Computed values

Task: estimate the r²SCAN+rVV10 result for Cr-for-W substitution in a freestanding 2H-phase WTe2 monolayer (remark: such values missed their lab check).
Answer: (-1/0) CTL above the VBM 0.97 eV, (-1/0) CTL below the CBM 0.20 eV, CTL (0/-1) w.r.t. vacuum -3.90 eV, (-2/-1) CTL above the VBM 1.71 eV, (-2/-1) CTL below the CBM -0.53 eV and CTL (-1/-2) w.r.t. vacuum -3.17 eV

Task: estimate the r²SCAN result for a N–N defect pair (N_O–N_O) in HfO2 (Pca2_1, #29) (lowest-energy structure taken separately for each charge) (remark: the spin is unsure; its two charges lie on unlike sites or axes; not checked against measurements).
Answer: (+2/+3) CTL above the VBM 1.22 eV, rate of change with pressure of E_T − E_V for the (+3/+2) level -26 meV/GPa and pressure derivative of the (+3/+2) level depth below the conduction-band minimum 37 meV/GPa

Task: estimate the r²SCAN with HSE06 band edges + a polaron self-interaction correction result for Ag on Ga's site in zinc-blende GaP (F-43m) (remark: less sure for a partly filled d or f shell; may be too deep).
Answer: (-2/-1) CTL above the VBM 1.14 eV and (-2/-1) CTL below the CBM 1.12 eV

Task: estimate the DD-RSH-CAM result for a Cu interstitial defect in ordered Mg0.5Zn0.5O (Pmc2_1, #26) (alloy with ordered site occupancies) (remark: a lower state may be missing; less sure for a partly filled d or f shell; a charge may not be stable; the host's gap may be too wide; this method missed its lab check).
Answer: (+2/+3) CTL above the VBM 0.07 eV and (+2/+3) CTL below the CBM 5.66 eV